Within r2SCAN meta-GGA, diffusion of the pair of substitutional Ti and a vacancy on Al sites along the coincidence interface of Al3Sc(111) with Ta-terminated WC-type TaN(0001) (1:4 lattice match, 0° rotation, strains of -1.6% and -1.6% in TaN) (remark: this method missed its lab check; an idealized interface; not relaxed in its magnetic state) is found to have an E_seg relative to the same defect in bulk Al3Sc (negative = bound) of 0.26 eV.
diffusion of the Al self-interstitial along the coincidence interface of Al3Sc(111) with N-terminated wurtzite AlN(000-1) (4:13 lattice match, 13.9° rotation, strains of 3.2% and 3.2% in AlN) was studied in DFT (PBEsol) (remark: the same calculation in r2SCAN missed its lab check; an idealized interface), where its E_seg relative to the same defect in bulk Al3Sc (negative = bound) equals -3.15 eV.